CaMgSe2 [P4/mmm] by vdW-DF-cx => atomic volume 23.6 Å3/atom
Al₂SbBi [P-4m2, no. 115] by LDA => atomic volume 29.6 Å3/atom
ordered Rb₀.₅K₀.₅TlIn₂Te₂ [C2/m, no. 12] by HSE06 => calculated electronic band gap 0.00 eV
Ta₄N₃ [I4/mmm, no. 139] by r2SCAN => formation energy from the elements -1.06 eV per atom
In₂SrF₄ [I4/mmm, no. 139] by vdW-DF-cx => atomic volume 18.8 Å3/atom
ordered Sr₂Zn₀.₅Cd₀.₅Bi₂ [Cm, no. 8], (001) biaxial strain, ε∥ = +3.6%, ε⊥ = 0 by PBE0 (remark: doubtful) => calculated electronic band gap 0.73 eV
lithium metastannate [Cmmm, no. 65] by DD-r²SCANH+SOC => calculated electronic band gap 5.62 eV
zirconium sulfocarbide MAX phase, under biaxial strain of +1.5% in the (10-10) plane by HSE06 => density of states within about 0.2 eV of the Fermi energy 0.185 states/eV per atom